{"compound": "CuTeBr", "space_group": "Fddd", "system": "sheet, 1 layer", "method": "PBE+D3(BJ)", "energy of cleavage [J m⁻²]": 0.40}
{"compound": "Ta₃MoCo₂", "space_group": "Fmm2", "method": "r²SCAN", "calculated energy gap [eV]": 0.00}
{"compound": "ordered Sn₀.₅Si₀.₅O₂", "space_group": "Cmmm", "system": "substitutional bismuth on the tin site (Bi_Sn), substituted fraction x = 1/4", "method": "WC", "calculated occupied-unoccupied gap [eV]": 0.000}
{"compound": "RbLaS2", "space_group": "R-3m", "method": "optB88-vdW", "formation energy per atom [eV atom⁻¹]": -2.15}
{"compound": "Cr₂VO₄", "space_group": "Fd3̄m", "system": "neutral vanadium monovacancy (v_V), 28-atom supercell", "method": "PBEsol", "average displacement of first-nearest-neighbor atoms away from the defect site [Å]": 0.131, "maximum host-atom displacement [Å]": 0.133}
{"compound": "O1-NiO₂", "system": "nanosheet, 2 ML", "method": "vdW-DF", "IP [eV]": 8.32}
{"compound": "InScGaAlO6", "space_group": "R3", "method": "r²SCAN", "remark": "doubtful: it includes the strain energy of another functional's geometry", "mixing energy relative to InGa₂AlO₆ and InSc₂AlO₆ in the R3 structure [meV atom⁻¹]": 2.284}
{"compound": "CdSnGe₂Te₂", "space_group": "R3m", "method": "PBE+D3(BJ)", "D(E) averaged from about 0.2 eV below to about 0.2 eV above EF [states/eV per atom]": 0.244}
{"compound": "NbMo", "space_group": "Pm3̄m", "method": "PET-OMat-S (machine-learned potential)", "mean atomic volume [Å3/atom]": 16.9}
{"compound": "LiAuF₆", "space_group": "R3̄", "system": "substitutional nickel on the gold site (Ni_Au), substituted fraction x = 1/4", "method": "PBEsol", "cell spin magnetic moment [μB]": 1, "largest atomic spin magnetic moment [μB]": 0.381}
{"compound": "ordered In₀.₅Ga₀.₅Sb", "space_group": "P3m1", "system": "neutral antimony on the indium site (Sb_In), 36-atom cell, μi = μi(pure element)", "method": "PBE+D3", "remark": "doubtful: it includes the strain energy of another functional's geometry", "E_f [eV]": 1.40}
{"compound": "ordered MoTaS₃.₅Se₀.₅", "space_group": "P3m1", "system": "neutral molybdenum monovacancy (V_Mo) (site 1 of 2), 36-atom cell, μi = μi(pure element)", "method": "PBE+D3(BJ)", "E_f [eV]": 6.24}